First-principles data

| formula | symmetry | case | experimental value | functional | remark | result |
|---|---|---|---|---|---|---|
| Rb2TeCl4Br2 | I4/mmm | - | - | WC | - | direction-averaged hole mass mh (harmonic mean) 1.552 m₀ |
| ordered Ba3Mg0.5Hg0.5 | I4/mmm | - | - | PET-OMat-S (machine-learned potential) | - | frequency of the lowest Γ-point optical mode (negative values denote imaginary frequencies) 30.26 cm^-1 |
| Ti6RuPd | Pm-3 | - | - | HSE06 | - | frequency of the lowest Γ-point optical mode (negative values denote imaginary frequencies) -88.24 cm^-1 |
| PtIrGeSi | Pm | +0.75% (010) biaxial strain | - | r2SCAN | - | a-axis lattice constant 5.576 Å; b-axis length 3.579 Å; c lattice constant 6.180 Å; density 13.14 g/cc; mean NN distance 2.440 Å; smallest first-neighbour distance of platinum 2.431 Å |
| Au2Ag3NiIn2 | Amm2 | - | - | r2SCAN+rVV10 | doubtful: it includes the strain energy of another functional's geometry | ΔHf -0.05 eV per atom |
| KGdSeS | P2/m | - | - | r2SCAN | - | frequency of the lowest Γ-point optical mode (negative values denote imaginary frequencies) 67.02 cm^-1 |
| SrBi2TiO6 | R3 | - | - | TPSS | doubtful: it includes the strain energy of another functional's geometry | ΔHf -2.13 eV per atom |
| 4H-carborundum | - | - | hole mass 1 m_e (4H, 300 K) | GFN1-xTB (tight binding) | - | direction-averaged hole mass mh (harmonic mean) 1.050 m₀ |